Calculated properties

## zinc-blende CdSe (F-43m), (110) face, 6.5-Å-thick slab
PBEsol results
mean NN distance: 2.585 Å
vertical distance between the film's topmost and bottommost nuclei: 4.634 Å
separation of the closest pair of atoms: 2.568 Å

## GeO2, (100) film, about 11 Å thick, with Te for the outermost O
PBEsol results
mean NN distance: 2.027 Å
thickness d from the bottommost to the topmost atom: 14.66 Å
distance from a substituted site to the nearest host atom in the film: 3.774 Å

## Al2NP (P3m1), (11-20) face, 5.2-Å-thick slab
r2SCAN results
mean NN distance: 1.957 Å
vertical distance between the film's topmost and bottommost nuclei: 4.300 Å
separation of the closest pair of atoms: 1.798 Å

## CsCl-type CsI (Pm-3m), (110) face, 13.2-Å-thick slab
PBE results
mean NN distance: 3.988 Å
vertical distance between the film's topmost and bottommost nuclei: 9.891 Å
separation of the closest pair of atoms: 3.966 Å

## B20 NiSi, (001) face, 9.0-Å-thick slab
PBE results
mean NN distance: 2.333 Å
vertical distance between the film's topmost and bottommost nuclei: 7.716 Å
separation of the closest pair of atoms: 2.281 Å

## ordered TiGe0.5Si1.5 (C2), (100) face, 8.5-Å-thick slab
PBE results
mean NN distance: 2.558 Å
vertical distance between the film's topmost and bottommost nuclei: 6.580 Å
separation of the closest pair of atoms: 2.507 Å

## hexagonal ZnTe (P63mc), (11-20) face, 12.8-Å-thick slab
PBEsol results
mean NN distance: 2.595 Å
vertical distance between the film's topmost and bottommost nuclei: 11.09 Å
separation of the closest pair of atoms: 2.561 Å

## TiCoSi (Pnma), (010) face, 5.5-Å-thick slab
PBEsol results
mean NN distance: 2.342 Å
vertical distance between the film's topmost and bottommost nuclei: 3.876 Å
separation of the closest pair of atoms: 2.270 Å